Computed values

monoclinic PdPtP4 (#14)
functional: r2SCAN+rVV10
V/N: 16 Å³/atom

monoclinic Sn2SeBr2 (#12)
functional: r2SCAN+rVV10
V/N: 31 Å³/atom